First-principles data

## wurtzite GaN (P63mc), As on N's site next to interstitial H, charge +1, Cs symmetry, local vibrational mode: the 2nd highest of 4, a bend or wag of H across its bond to N
HSE06 at r²SCAN's lattice results
harmonic frequency calculated in the 72-atom host supercell with one k-point: 1220 cm⁻¹

## dissociative attachment (e + BiO → Bi⁻ + O, gas phase)
r²SCAN-D4//ωB97X-D3(BJ) results
remark: not checked against measurements
thermodynamic energy threshold E_thr at 0 K: 2.56 eV

## ZnGaInO₄ (P2/m), N_O-N_O, Ga and Zn ordered in rows, charge +2, C1 symmetry
HSE06 at r²SCAN's lattice results
remark: the ground state's spin is unsure
d(N–N) at the defect: 1.281 Å

## ZnO (P63mc) with Mo on 6.25% of the Zn sites (2.6×10²¹ cm⁻³), periodic array of neutral dopants, at the undoped r2SCAN lattice, no spin-orbit coupling
HSE06 on r²SCAN geometries results
remark: not checked against measurements; its carriers are neither clearly free nor bound
molybdenum character of the conduction band edge: 3.1 %
CBM spin splitting (minority − majority): 0.213 eV

## gaseous HfHF, name: fluorohydridohafnium
ωB97M-V//ωB97X-D3(BJ) results
proportion of Hf 5d character in the extra electron's orbital in the optimised anion structure: 90 %
proportion of Hf 6s character in the extra electron's orbital in the optimised anion structure: 4 %
excess-electron MO fraction outside the free atoms' occupied AO shells (optimized anion): 6 %
RMS radius of the excess-electron orbital in the relaxed anion: 1.6 Å

## amorphous SiO₂ with 4.1 OH/nm², reaction O-[C3H9Si]* + Ru(EtCp)2 → O-Ru(EtCp)* + [C3H9Si]EtCp (Ru(EtCp)2 = bis(ethylcyclopentadienyl)ruthenium) at a full inhibitor layer of hexamethyldisilazane (bound by SiMe3(NHSiMe3) + H* → SiC3H9* + SiC3H11N; 2.8 per nm²), 1.45 nm² cell, gas at 10 Pa
transition-state theory on HSE06-D3(BJ)//r²SCAN+rVV10 results
remark: not checked against measurements; from a constrained structure, not a true saddle; one patch of a glass that a learned potential made; the final products' energy is unknown; the slab has a lower form; with estimated vibrations
log10 of the net rate per site in s⁻¹ at 150 °C, ignoring competing reactions: -49.9
log10 of the net rate per site in s⁻¹ at 250 °C, ignoring competing reactions: -41.0
log10 of the net rate per site in s⁻¹ at 350 °C, ignoring competing reactions: -34.9

## gas-phase dissociative ionization e⁻ + Si(OMe)3(OPh) → Si(OMe)3⁺ + OPh + 2 e⁻
r²SCAN-D4//ωB97X-D3(BJ) results
remark: not checked against measurements
thermodynamic energy threshold E_thr at 0 K: 10.47 eV

## amorphous In-Ga-Zn oxide (In:Ga:Zn = 4:2:3), In atom (bonded to 5 O at 2.08 to 2.17 Å), defect-free, quenched sample 4
r²SCAN with semicore states results
remark: such values missed their lab check, which had only other elements; a learned potential made the glass; the sign means little, as η is near 1
¹¹⁵In quadrupole coupling C_Q (eQV_zz/h): -261 MHz

## the reaction Ta(NH2)F* → Ta(NH)F* + H* on N-terminated ε-TaN(10-11)
rev-vdW-DF2 results
TS N···H distance (bond cleavage): 1.43 Å
absolute value of the transition-state imaginary frequency, frozen slab: 1320 cm⁻¹
Bader charge on the adsorbate in the transition state (net): 0.07 e
ZPE(TS) − ZPE(reactant state): -0.19 eV

## the fourth intermediate in the aqueous cleavage of the Ti-O bond of Ti(OH)2F-OTi(OH)3 (a cluster model of TiO2) by H2O2 (keeping its O-O bond), 3 further explicit waters, etchant at 1 mol/L, a path on which the metal first binds the new group; at this point: with the bond whole and a new group other than water on the metal
ωB97M-V/SMD//B3LYP-D4 results
Wiberg bond order between the central Ti and the leaving O: 0.51
q_IAO(central Ti): 1.48 e
IAO charge on the leaving O: -0.82 e

## gaseous tris(dimethylamido)indium (In(NMe2)3), In atom (bonded to 3 N), isolated molecule
r²SCAN ΔSCF on r²SCAN+rVV10 geometries results
remark: its lab check passed, but lacked some of these elements; its calibration, in a metal, may not carry over
In 3d5/2 ionization potential (IP, relative to vacuum, aligned to one experimental line): 450.10 eV

## gas-phase reaction Sb(NMe2)3 + HF → SbF(NMe2)2 + HNMe2
PBE0-D3(BJ) results
imaginary frequency of the transition state (absolute value): 275 cm⁻¹
F···H separation in the TS structure for the bond undergoing scission: 1.200 Å
Sb···N separation in the TS structure for the bond undergoing scission: 2.174 Å
length of the incipient N-H bond at the first-order saddle point: 1.206 Å
length of the incipient Sb-F bond at the first-order saddle point: 2.708 Å

## bare TiN(100) + 2.8 Cl/nm², recoil ejection of Cl from the surface, kick along the outward normal to the Cl atom, which has 1 Cl-Ti bond to the surface and is outermost, 0.71 nm² cell at 0 K, one trajectory after a recoil of 4.378 eV
r²SCAN molecular dynamics results
remark: the fragment may still share charge with the slab where its flight was stopped
force on chlorine directed back towards the surface at 10.63 fs: 1.99 eV/Å
force on chlorine directed back towards the surface at 23.5 fs: 1.79 eV/Å
force on chlorine directed back towards the surface at 38.79 fs: 1.16 eV/Å
force on chlorine directed back towards the surface at 55.63 fs: 0.62 eV/Å
force on chlorine directed back towards the surface at 72.47 fs: 0.32 eV/Å

## amorphous oxide with a metal composition of In:Ga:Zn = 5:1:3, O atom (of a hydroxyl; neighbours In at 2.13 Å (which has 6 O), In at 2.15 Å (4 O), In at 2.31 Å (5 O); H at 0.992 Å; 0.99 Å from the defect) at interstitial H (charge -1; as a hydroxyl; nearest metals Ga at 2.4 Å, In at 2.4 Å, In at 2.7 Å, Ga at 2.9 Å and In at 2.9 Å)
r2SCAN results
remark: not checked against measurements; a learned potential made the glass; the structure isn't a minimum in HSE06; metals trap two of the electrons, and in HSE06 such forms are almost never as stable as charge +1; includes a lasting rearrangement of the glass; without the cell's charged background, about 0.2 eV higher per unit of positive charge; with the core hole its sign may differ
initial-state O 1s core-level shift (CLS) from the mean O binding energy in the defect-free film: 0.93 eV
ΔEB(O 1s, initial state) with respect to the same site in the defect-free cell: 1.53 eV

## amorphous SiOC (9 at.% C, no H, modeled as Si₄₂C₁₀O₆₄), one CO molecule, at one cell's bottleneck, in a ring of 7 Si and 7 O atoms, centred 2.31 Å from the nearest atom of the undisturbed glass, closest contact C to O 2.52 Å
PBE0-D3(BJ) on r²SCAN+rVV10 geometries results
remark: not checked against measurements; the glass is a bond-switching model; for the intact gas, which may also react with the glass
permeation energy barrier ΔE_perm (top of the easiest pathway through the glass, with the free gas as zero): 0.70 eV
Ea for diffusion (highest transition state on the easiest route through the glass vs. the most stable site): 1.06 eV

## model 2 of the a-SiO₂/a-InGaZnO₄ interface with a nearby oxygen vacancy, 6.4 Å into the amorphous InGaZnO4 from interface 2, total charge +2, reaction: H in the O vacancy + H on a nearby anion → the vacancy + H2
HISS + transition-state theory with a kT/h prefactor results
remark: one path at one site in one model; not checked against measurements
log10(k_forward [s⁻¹]), ZPE included, at 125 °C: -2.9
log10(k_forward [s⁻¹]), ZPE included, at 400 °C: 3.8
log10 of the backward rate constant in s⁻¹, including ZPE correction, at 125 °C: 6.9
log10 of the backward rate constant in s⁻¹, including ZPE correction, at 400 °C: 9.6

## (Ca, Ta)-codoped w-AlN with Ca on 16.7% and Ta on 8.33% of cation sites, stress-free, one quasi-random Al36Ca8Ta4N48 cell
r2SCAN results
remark: not checked against measurements
a-axis lattice constant: 3.248 Å
lattice constant c: 5.125 Å

## gas-phase dissociation Ag(PMe3)⁺ → Ag⁺ + PMe3
ωB97M-V//ωB97X-D3(BJ) results
remark: not checked against measurements; unsure, as CCSD(T) disagrees
energy of dissociation at 0 K: 2.74 eV

## individual K atom on a free-standing 1H-MoS₂ membrane with a hole of one Mo atom and the six S atoms bonded to it, where it lands
r²SCAN+rVV10 results
q_Bader(K): 0.86 e
Hirshfeld spin moment of K: 0.03 μ_B
spin moment of the whole cell (N↑ − N↓): 5 μ_B
shortest K-S distance: 3.42 Å
shortest K-Mo distance: 3.96 Å

## first transition state in the aqueous oxidation of the Si-Ge bond of Si(GeH3)2F-GeH3 (a cluster model of SiGe) by H2O2, 3 further explicit waters, etchant at 1 mol/L, multistep oxidation; at this point: Si-O forms and H transfer
B3LYP-D4/C-PCM results
internuclear distance of the scissile Si–Ge bond to the leaving group: 2.404 Å
magnitude of the imaginary frequency ν‡: 444 cm⁻¹
interatomic distance r(Si-O) for the developing bond: 2.025 Å
forming bond–leaving group bond angle: 85 degrees

## calcium–molybdenum neutral-atom pair in isolation, lowest electronic state found, classical scattering by the repulsive part of the potential, by centre-of-mass energy
scalar-relativistic LDA results
remark: not checked against measurements
momentum-transfer cross section at 100 eV: 3.91 Å²
momentum-transfer cross section at 300 eV: 2.42 Å²
momentum-transfer cross section at 1000 eV: 1.30 Å²
momentum-transfer cross section at 3000 eV: 0.635 Å²

## clean α-Al₂O₃(0001) surface, F atom (bonded to C; one of 7 alike) of intact adsorbed octafluorocyclobutane, coverage 0.73 per nm²
r²SCAN on r²SCAN+rVV10 geometries results
remark: less sure, as electrons probably drifted into a level that the hole pulls down
final-state partial charge on F from Bader analysis, including the charge of the core hole: 0.08 e
ΔN_Bader of the adsorbate (core-hole state minus ground state, overestimates charge transfer): 0.08

## HF₂⁻-induced splitting of SiF₃-OSi(OH)F₂ (SiO₂ model cluster) at its Si–O bond under aqueous conditions, 3 further explicit waters, etchant at 1 mol/L, associative path
ωB97M-V/C-PCM//B3LYP-D4 results
remark: this method missed its lab check
overall free-energy barrier ΔG‡ (25 °C, largest climb from the reactants or any earlier minimum): 12.4 kJ mol⁻¹
log10 of the per-bond transition state theory rate in s⁻¹ at 25 °C in 1 M etchant: 10.6

## t-Hf₀.₅Zr₀.₅O₂ (space group P42/nmc) co-doped with 6.25% La and 6.25% Sc on cation sites plus 3.12% compensating V_O per O site, stress-free, one quasi-random Hf14Zr14La2Sc2O62 cell
LDA results
remark: not checked against measurements; the tetragonal cell is distorted, and is tetragonal only on average
one third of the trace of the optical dielectric tensor: 5.30

## bond-breaking step that turns adsorbed AlCl₂F into adsorbed AlCl₂ plus fluorine adatom on Al/Rh-terminated RhAl(110)
r²SCAN+rVV10//rev-vdW-DF2 results
remark: this method puts whole depositions too far uphill
reaction energy with each species adsorbed separately: 0.75 eV

## Ca_Ga at the 180° domain wall parallel to (101̄0) in hexagonal wurtzite GaN, the zigzag inversion boundary IDB*, charge -1, one defect per 99 Å² of wall
PBEsol on r²SCAN+rVV10 geometries results
remark: not checked against measurements; uncorrected for its images' field, which can attract the wall
domain-wall binding energy of the defect (positive = bound): 0.195 eV
magnitude of the defect energy difference between the two domains: 0.000 eV

## clean Cu(111) surface, reaction MoO2Cl2 → MoO2Cl* + Cl* at a full inhibitor layer of ethanol (bound by EtOH → C2H5O* + ½ H2; 4.7 per nm²), 1.48 nm² cell, gas at 10 Pa
transition-state theory on r²SCAN+rVV10 results
remark: not checked against measurements; the product can fall back, so it assumes a further step that takes 1 s; with estimated vibrations
log10 of the net rate per site in s⁻¹ at 250 °C, ignoring competing reactions: 1.8
log10 of the net rate per site in s⁻¹ at 400 °C, ignoring competing reactions: 1.5
log10 of the net rate per site in s⁻¹ at 550 °C, ignoring competing reactions: 0.1

## Al₂Cu (I4/mcm), anti-site disordering, long-range order parameter -0.01, where 1 is ordered and 0 random, atoms at rest, averaged over directions
PBEsol + Kubo-Greenwood results
remark: not checked against measurements; the lattice partly rebuilt itself on relaxing; a cell changed shape, which a film might not allow
electrical resistivity in the T → 0 limit: 43.2 μΩ·cm

## bare Ru(0001), bis(acetylacetonato)dicarbonylruthenium adsorbed on a full inhibitor layer of aniline (bound by aniline → C6H6N* + ½ H2; 1.9 per nm²), less one molecule per cell,, 1.57 nm² cell
optB88-vdW//r²SCAN+rVV10 results
remark: not checked against measurements
non-dissociative adsorption energy (negative if bound): -2.62 eV

## Ti(N(CH3)2)Cl2 adsorbed on Si-terminated C54-TiSi2(111)
r²SCAN+rVV10//rev-vdW-DF2 results
remark: the same calculation in rev-vdW-DF2 missed its lab check
reaction energy of formation from solid titanium and the gases CH₄, NH₃, HCl and H₂: -2.70 eV

## amorphous form of Ga₂O₃, Ga atom (neighbours O at 1.86, 1.88, 1.89, 1.93 and 2.06 Å; nearest metal Ga at 2.88 Å), defect-free, quenched sample 2
r2SCAN results
remark: not checked against measurements; a learned potential made the glass
initial-state Ga 1s core-level shift (CLS) from the mean Ga binding energy in the defect-free film: -0.19 eV

## HfCl4 adsorbed on bare RuAl(110), coverage 1.00 per nm², intact
rev-vdW-DF2 results
remark: the same calculation in r2SCAN+rVV10 missed its lab check; at best metastable, as a reacted form is lower in r2SCAN+rVV10
energy of adsorption, negative when adsorption is favorable: -2.21 eV